First-principles data

tetragonal Au4V3Nb (space group I4/mmm, #139)
functional: HSE06 hybrid DFT
Poisson's ratio from the Hill-averaged bulk and shear moduli: 0.299
vL (polycrystal): 3.749 km/s
speed of sound (shear waves, polycrystal): 2.008 km/s
Debye temperature ΘD from the average sound velocity: 259.9 K

Al2CoRh3Ni2 (space group Fmmm)
functional: GGA-PBEsol
Poisson's ratio from the Hill-averaged bulk and shear moduli: 0.313
vL (polycrystal): 6.110 km/s
speed of sound (shear waves, polycrystal): 3.188 km/s
Debye temperature ΘD from the average sound velocity: 460.8 K